According to DFT-r2SCAN, CuAl2 (θ phase) (211) twin boundary with Co on Cu sites (solute at the Cu site with the most free volume, 1 atom per 0.74 nm²) (remark: not checked against measurements) has an E_seg relative to a substitutional site in bulk CuAl2 (negative if bound) of -0.06 eV.